We ran MACE-MPA-0 (machine-learned potential) on MgRh2Bi4 [R-3m] and found that its min. optical phonon freq. at Γ (imag. as negative) is 40.43 cm^-1.
We ran RS-DDH on Sn substituting for Sb (site 2 of 2) in GeSbF5 [P1] (1 in 4) (remark: doubtful) and found that its calculated largest energy gap near the Fermi level is 2.932 eV.
When a (100)-oriented YRh2Zn2 surface [#127] (7.2 Å slab) is calculated with DFT-PBEsol, the E_surf is 1.88 J m⁻².
We ran DFT-HSE06 on the (010) surface of MgZn3SeTe3 [Cm] (10.7 Å film) and found that its calculated energy band gap is 2.72 eV.